Simulation summary

At the GFN1-xTB (tight binding) level, 6H-carborundum [P63mc, #186] (input structure in space group P63mc) shows a ΔE (vs. R3m phase) of -658.3 meV per atom.